crystal & symmetry & case & method & remark & result \\
\hline
wurtzite gallium nitride & - & interstitial gold atom (Au$_{\mathrm{i}}$), charge 0, spin 1/2, about C1 symmetry, nucleus: N with 4 Ga at 1.93 to 1.98 Å, 3.08 Å from the atom with the most spin & hybrid DFT (HSE06) & the sign means little, as η is near 1 & C$_{Q}$(¹⁴N) -0.46 MHz; electric field gradient asymmetry parameter 0.90 \\
amorphous In-Ga-Zn oxide (In:Ga:Zn = 4:2:3) & - & O atom (bonded to 2 In and 1 Zn; 2.65 Å from the defect) at an O vacancy with one H 2.2 Å away (charge -1; as H on metal; the missing O was bonded to 1 In, 1 Ga and 2 Zn; the metals nearest to the vacant site are Zn at 1.4 Å, Ga at 1.5 Å, Zn at 2.0 Å, In at 2.4 Å and Zn at 3.4 Å) & LAK on r²SCAN geometries & such values missed their lab check; a learned potential made the glass; it may ionize in a larger cell; metals trap two of the electrons, and in HSE06 such forms are almost never as stable as charge +1 & ¹⁷O quadrupolar coupling constant C_Q 5.52 MHz \\
Al(CH$_{3}$O)(CH$_{3}$)$_{2}$* splitting into Al(CH$_{3}$)$_{2}$* and CH$_{3}$O* on the (110) facet of D0₂₃-ZrAl$_{3}$, Al-terminated & - & - & rev-vdW-DF2 & this method missed its lab check & transition-state energy relative to the adsorbed reactant 0.56 eV; E$_{TS}$ relative to the gas-phase reactant -1.38 eV \\
reaction of HCl with In(OH)$_{2}$(H$_{2}$O)–NHIn(OH)$_{2}$(H$_{2}$O) (model compound for InN) that cleaves the In–N linkage in aqueous solution & - & 3 extra explicit H2O, [preassociated etchant] = 1 M, via initial coordination of the entering group to the metal & LC-ωPBE-D3(BJ)/SMD//B3LYP-D4 & this method missed its lab check; includes the metal's uptake of water; the metal may hold too few waters; forms with a further bridge, which can be much lower, were left out & G(reactant complex) − G(separated reactants) at 25 °C -86.7 kJ mol⁻¹; activation free energy from the separated reactants to the first transition state (In–Cl bond formation) at 25 °C -67.6 kJ mol⁻¹; ΔG of the intermediate vs. separated reactants (bond intact, new ligand other than H2O on the metal, 25 °C) -104.4 kJ mol⁻¹; free-energy change from the separated reactants to the second transition state (In–N bond scission accompanied by hydrogen transfer) at 25 °C -43.5 kJ mol⁻¹; Gibbs energy ΔG of the post-reactive complex relative to the reactants at infinite separation (25 °C) -119.7 kJ mol⁻¹ \\
4H-silicon carbide & - & complex of a phosphorus substitutional on silicon and a chlorine substitutional on carbon (PSi–ClC), polytype 4H, total charge Q = 0, local symmetry Cs & DFT (r2SCAN) & - & ⟨d(P–C)⟩ over 3 C neighbors of the defect P 1.810 Å; total spin moment m$_{spin}$ 0 μB \\
hexagonal lanthanum oxide & P$\bar{3}$m1 & complex of an interstitial hydrogen atom and a silicon substitutional on lanthanum (H$_{\mathrm{i}}$–Si$_{\mathrm{La}}$), charge -2, atom: O with 1 Si at 1.72 Å and 3 La at 2.50 to 2.77 Å, 1.7 Å from the defect & DFT (r2SCAN) & - & ground-state Bader charge of O -1.55 e; change in O Bader charge relative to the perfect crystal -0.19 e \\
zinc-blende CdTe & F-43m & Hf on Cd's site, in the growth that favours it most, with chemical potentials relative to the elements of -0.87 eV for Hf and 0 eV for Cd & r²SCAN+rVV10 with HSE06 band edges + a polaron self-interaction correction & not checked against measurements & formation energy (charge +1, Fermi level at VBM) 0.81 eV \\
amorphous phase of In-Ga-Zn-O with 10:1:1 cation stoichiometry & - & O atom (bonded to 2 In and 2 Zn; 3.25 Å from the defect) at an O vacancy (charge +2; the missing O was bonded to 2 In and 2 Zn; nearest metals Zn at 2.2 Å, In at 2.3 Å, In at 2.5 Å, Zn at 2.5 Å and In at 3.4 Å) & HSE06 on r²SCAN geometries & such values missed their lab check; a learned potential made the glass & ¹⁷O quadrupolar coupling constant C_Q -1.38 MHz \\
Ir_5 on NH-terminated TiN(111), NH filling every site of the next N layer & - & - & r²SCAN+rVV10 & an idealized termination; this method missed its lab check; reactions weren't searched for, so a lower one may exist & relative energy of the surface-bond-cleaving geometry versus the lowest-lying intact geometry -3.16 eV \\
amorphous phase of In-Ga-Zn-O with 5:1:6 cation stoichiometry & - & Zn atom (bonded to 4 O; 2.51 Å from the defect) at interstitial H (charge +1; as a hydroxyl; nearest metals Zn at 2.5 Å, Zn at 2.5 Å, Zn at 2.5 Å, Zn at 2.6 Å and Zn at 2.8 Å) & LAK on r²SCAN geometries & such values missed their lab check; a learned potential made the glass; includes a lasting rearrangement of the glass & ⁶⁷Zn C_Q 18.8 MHz \\
cleavage of HCOOH* into HCOO* and H* on the (111) face of rhodium predosed with 2.5 Me-amd per square nanometre & - & 1.57 nm² cell, Me-amd: N,N'-dimethylacetamidinate & optB88-vdW//rev-vdW-DF2 & the same calculation in rev-vdW-DF2 missed its lab check on clean surfaces' barriers & transition-state energy relative to the adsorbed reactant 0.44 eV; reverse activation energy relative to the separately adsorbed products 0.98 eV \\
unsupported (101) nanosheet comprising 12 cationic layers of orthorhombic Pca21-HfO$_{2}$ & - & polar c axis, 1 O²⁻ moved from the negative face to the positive face per 1×2 surface supercell of 73 Å² & r²SCAN on r²SCAN+rVV10 geometries & not checked against measurements; the bare film is only metastable & (E − E$_{bare}$)/N for N charge pairs placed on the film's surfaces -2.944 eV \\
NO adsorbed on (0001)-oriented ruthenium after prior adsorption of 1.9 C₅H₅ groups per nm² & - & 1.59 nm² of surface per periodic cell & optB88-vdW//rev-vdW-DF2 & the same calculation in rev-vdW-DF2 missed its lab check on clean surfaces; the clean surface's cell may differ in width & shift in adsorption energy vs. the clean surface (positive if weaker) -0.16 eV \\
aqueous [TiOCl$_{2}$(H$_{2}$O)$_{3}$] + H⁺ + e⁻ ⇌ [TiCl$_{2}$(OH)(H$_{2}$O)$_{3}$] & - & - & LC-ωPBE-D3(BJ)/SMD//B3LYP-D4 with no outer waters & the same calculation in ωB97M-V/SMD missed its lab check; the method's mean absolute error on like measurements is 0.44 V; a structure keeps a stray imaginary mode & standard electrode potential vs SHE 0.32 V \\
cubic diamond (carbon) & - & substitutional strontium impurity (SrC), charge state +1, 3 unpaired electrons, free-carrier scattering neglected, defect concentration 1 × 10²⁰ cm⁻³ & HSE06 (partly with r²SCAN force constants) + T-matrix and Boltzmann transport & the same calculation in r2SCAN missed its lab check on dopants that give free carriers; leaves out scattering by the defect's spin or reorientation; from a small supercell, whose images affect the defect strongly & κ$_{lat}$ at 300 K with boundary scattering (L = 20 nm) 60.7 W m⁻¹ K⁻¹; κ$_{lat}$ at 300 K with boundary scattering (L = 100 nm) 155 W m⁻¹ K⁻¹; κ$_{lat}$ at 300 K with boundary scattering (L = 1000 nm) 274 W m⁻¹ K⁻¹ \\
amorphous InZnO_x (In/Zn = 1/3) & - & O atom (bonded to 1 In and 3 Zn; 3.02 Å from the defect) at an O vacancy (charge 0; the missing O was bonded to 1 In and 3 Zn; nearest metals Zn at 1.6 Å, Zn at 1.8 Å, Zn at 1.8 Å, In at 2.6 Å and Zn at 3.1 Å) & DFT (r2SCAN) & not checked against measurements; a learned potential made the glass; with the core hole its sign may differ & O 1s binding energy shift without final-state effects, relative to the O average in the defect-free film 0.11 eV; O 1s BE shift (initial state only, same atom, defective minus pristine) -0.12 eV \\
gaseous YCl2(OtBu)⁻ & - & doublet, anion of: (tert-butoxo)dichloroyttrium & ωB97X-D3(BJ) & - & Y Hirshfeld charge 0.20 e; Hirshfeld charge q(Cl) per atom -0.41 e; Hirshfeld charge q(OtBu) -0.38 e; Hirshfeld spin population on the Y atom 0.93; Hirshfeld spin population ρ$_{spin}$ of each Cl 0.02; Hirshfeld spin population on the tert-butoxide ligand 0.03 \\
periodic (111) heterostructure of alternating BaTiO$_{3}$ and BaZrO$_{3}$ perovskite layers & - & 1 and 1 cation planes in turn, stress-free, space group Fm-3m, pseudocubic axes a ≤ b ≤ c & DFT-PBEsol & the same calculation in PBEsol on the r2SCAN+rVV10 structure missed its lab check & ε$_{∞}$,aa 5.68; b-axis optical permittivity 5.68; optical permittivity ε$_{∞}$ along c 5.68 \\
alpha-quartz SiO2 & P3221 & Ir on Si's site, charge -2, spin 1/2, about C1 symmetry, nucleus: Ir with 4 O at 1.98 to 2.05 Å, part of the defect and with the most spin & DD-PBE0 on HSE06 geometries & transition-metal guests' couplings missed their lab check; much of the isotropic part may be the PAW potential's error; the PAW potential made test molecules' isotropic parts too large; the orbital term is left out, and may be large; the isotropic part lacks core polarization & ¹⁹³Ir isotropic hyperfine coupling constant A$_{iso}$ -82.1 MHz \\
amorphous In-Ga oxide (In:Ga = 2:1) & - & O atom (neighbours In at 2.19 Å (which has 6 O), In at 2.20 Å (5 O), In at 2.25 Å (6 O), In at 2.30 Å (6 O); 2.02 Å from the defect) at an O vacancy (charge +2; the missing O was bonded to 2 In and 2 Ga; nearest metals Ga at 2.3 Å, Ga at 2.3 Å, In at 2.4 Å, In at 2.4 Å and In at 3.6 Å) & HSE06 on r²SCAN geometries & such values missed their lab check; a learned potential made the glass & ¹⁷O quadrupolar coupling constant C_Q 3.34 MHz; quadrupolar asymmetry parameter η$_{Q}$ 0.88 \\
Ta2N & P-31m & Hf migration by the vacancy mechanism, on Ta's site, paired with a vacancy of Ta & DFT (r2SCAN) & - & Bader charge on Hf in the most stable configuration 1.43 e; magnetic moment of Hf in the lowest-energy state 0 μB; relaxation volume in the lowest-energy state -1.7 Å³; d$_{min}$(Hf-N) in the lowest-energy configuration 2.19 Å \\
amorphous InGaO_x (In/Ga = 1/1) & - & Ga atom (bonded to 4 O at 1.81 to 1.88 Å), defect-free, melt-quenched sample 5 & DFT (r2SCAN) & such values missed their lab check; a learned potential made the glass; the sign means little, as η is near 1 & ⁷¹Ga quadrupole coupling C_Q (eQV_zz/h) 13.6 MHz; quadrupolar asymmetry parameter η$_{Q}$ 0.97 \\
wurtzite AlN & P63mc & Be on Al's site next to interstitial H, charge -1, spin 1/2, about Cs symmetry, nucleus: Al with 4 N at 1.90 to 1.92 Å and 1 H at 2.05 Å, 2.05 Å from the atom with the most spin & r²SCAN on HSE06 geometries & this charge is never the stable one; the isotropic part lacks core polarization & isotropic hyperfine parameter a for ²⁷Al -11.9 MHz; ²⁷Al anisotropic hyperfine constant b (A∥ = a + 2b) 1.46 MHz \\
a shorted capacitor of polar (Pca21) Hf0.5Zr0.5O2 (111) between Rh(111) electrodes & - & 6 cation planes thick, ordered alloy, fcc Rh strained to fit the film, abrupt single-domain model, polarization counted from cubic fluorite, with 1/2 O added and 1/2 H added for each outermost cation at its top interface & PBEsol on r²SCAN+rVV10 geometries & not checked against measurements & change in mean electron barrier of both interfaces on polarization reversal (P$_{up}$ − P$_{down}$) 0.08 eV; E$_{up}$ − E$_{down}$ per unit area -0.28 J m-2 \\